We ran HSE06 on r2SCAN geometries on an O atom (bonded to 2 Ga and 1 Zn; 2.62 Å from the defect) at an O vacancy holding two H (charge +2; as one H on metal and a hydroxyl; the missing O was bonded to 1 In and 2 Ga; nearest metals Ga at 1.9 Å, Ga at 2.1 Å, In at 2.3 Å, Zn at 2.9 Å and Zn at 3.1 Å) in amorphous InGaZnO4 (a-InGaZnO4) (remark: such values missed their lab check; a learned potential made the glass; includes a lasting rearrangement of the glass) and found that its quadrupole coupling C_Q of ¹⁷O is 4.85 MHz.